Computed values

ZnAlSbTe in R3m by DD-RSH-CAM with spin-orbit coupling → theoretical excess of the smallest direct bandgap over the fundamental bandgap at the DD-RSH-CAM level 0.06 eV
elpasolite-type Rb2NaAlF6 by DD-RSH-CAM with spin-orbit coupling → theoretical excess of the smallest direct bandgap over the fundamental bandgap at the DD-RSH-CAM level 0.00 eV
Y6WO12 in R-3 by DD-RSH-CAM with spin-orbit coupling → theoretical excess of the smallest direct bandgap over the fundamental bandgap at the DD-RSH-CAM level 0.07 eV
NaSrLaF6 in P3 by DD-RSH-CAM with spin-orbit coupling → theoretical excess of the smallest direct bandgap over the fundamental bandgap at the DD-RSH-CAM level 0.00 eV
CaRh2O4 in Pnma by DD-RSH-CAM with spin-orbit coupling → theoretical excess of the smallest direct bandgap over the fundamental bandgap at the DD-RSH-CAM level 0.02 eV
HfSnO4 in Cmmm by DD-RSH-CAM with spin-orbit coupling → theoretical excess of the smallest direct bandgap over the fundamental bandgap at the DD-RSH-CAM level 0.00 eV
ZnCrO4 in Cmcm by DD-RSH-CAM with spin-orbit coupling → theoretical excess of the smallest direct bandgap over the fundamental bandgap at the DD-RSH-CAM level 0.00 eV
Li2ZnS2 in P3m1 by DD-RSH-CAM with spin-orbit coupling → theoretical excess of the smallest direct bandgap over the fundamental bandgap at the DD-RSH-CAM level 0.00 eV
Zn2SiTe4 in I-4 by DD-RSH-CAM with spin-orbit coupling → theoretical excess of the smallest direct bandgap over the fundamental bandgap at the DD-RSH-CAM level 0.14 eV
tetragonal LaOF in P4/nmm by DD-RSH-CAM with spin-orbit coupling → theoretical excess of the smallest direct bandgap over the fundamental bandgap at the DD-RSH-CAM level 0.16 eV
LuAP (LuAlO3) by DD-RSH-CAM with spin-orbit coupling → theoretical excess of the smallest direct bandgap over the fundamental bandgap at the DD-RSH-CAM level 0.00 eV
SrPdTeO6 in P312 by DD-RSH-CAM with spin-orbit coupling → theoretical excess of the smallest direct bandgap over the fundamental bandgap at the DD-RSH-CAM level 0.05 eV